Computed values

Hf2GeSiO8 [I-4, No. 82], neutral Ge(Hf) center (site 1 of 2), pure-element reservoirs, 24-atom supercell
functional: SevenNet-0+D3(BJ) (machine-learned potential)
energy of formation: 7.68 eV

Si2CGe [P3m1, No. 156], neutral F(i) center, pure-element reservoirs, 36-atom supercell
functional: DFT-PBE
remark: doubtful: it includes the strain energy of another functional's geometry
energy of formation: -2.45 eV

Ge2SiN4 [Imma], neutral N vacancy (next to 2 Ge and 2 Si), 28-atom cell, from the pure elements
functional: DFT-PBEsol
energy of formation: 3.14 eV

TaNbCN [P3m1], neutral Ta vacancy, 36-atom cell, from the pure elements
functional: DFT-PBEsol
energy of formation: 2.58 eV

K2MgZnF6 [Fm-3m, No. 225], neutral V(K) center, pure-element reservoirs, 30-atom supercell
functional: DFT-PBE
energy of formation: 6.25 eV

B1 lead telluride, neutral V(Te) center, Te-rich case, periodic cell with 32 atoms
functional: DFT-PBEsol
remark: doubtful
energy of formation: 2.04 eV

pyrite-type gold diantimonide, neutral Sb(Au) center, Au-rich case, periodic cell with 24 atoms
functional: DFT-PBE
remark: doubtful
energy of formation: 1.11 eV

InSnPBr [R3m, No. 160], neutral V(Sn) center, pure-element reservoirs, 28-atom supercell
functional: DFT (LDA)
remark: doubtful: it includes the strain energy of another functional's geometry
energy of formation: 0.65 eV